Calculated properties

HSE06 gives the (W_{Hf} + La_{Zr}) complex in ordered Hf0.5Zr0.5O2 in Pc (polar orthorhombic phase, Hf and Zr in alternate (001) planes, charge -3, spin 1, about C1 symmetry, nucleus: W with 6 O at 2.07 to 2.29 Å and 1 Zr at 2.85 Å, part of the defect and with the most spin) (remark: transition-metal guests' couplings missed their lab check; much of the isotropic part may be the PAW potential's error; the PAW potential made test molecules' isotropic parts too large; the orbital term is left out, and may be large; the isotropic part lacks core polarization; in a test radical the isotropic part was over 25% off the all-electron value) an isotropic hyperfine parameter a for ¹⁸³W of -147 MHz.